DFT results

Compound & System & Functional & Shortest Sc-Ru distance [Å] & Bader charge of the Sc solute [e] & Expansion normal to the boundary, relative to the clean one [Å] \\
\hline
Sc at the Σ7 [0001] symmetric tilt grain boundary with (21-30) boundary plane in hcp Ru & substituted for Ru, areal solute concentration 1.64 atoms/nm² & r2SCAN & 2.74 & 1.60 & 0.08 \\